DFT results

Within DFT (r2SCAN), V(Ge)× (site 1 of 2) in Ge₂HfTiO₆ [R3m, no. 160] (40-atom supercell) is found to have a mean outward shift of the defect site's first shell of neighbours of 0.267 Å and a largest shift of a host atom of 0.277 Å.